DFT results

Crystal  Symmetry  Theory  Plasma frequency [eV]  Rms Fermi velocity [×10⁵ m/s]  Resistivity times mean free path [×10⁻¹⁶ Ω m²]  Lowest plasma frequency [eV]  Highest plasma frequency [eV]  Resistivity times mean free path along best axis [×10⁻¹⁶ Ω m²]
chromium manganese carbide CrMn₂C  P2₁/m  r²SCAN  1.42  1.65  43.6  1.28  1.65  32.9
intermetallic BaIn₆Sn₂  P4/mmm  r²SCAN  4.82  7.45  16.9  4.50  4.98  15.9
intermetallic ThMgHg  P-62m  r²SCAN  1.26  2.90  96.5  1.19  1.38  80.7
niobium osmium boride NbOsB  Pbam  r²SCAN  2.79  3.33  21.9  1.66  3.87  11.4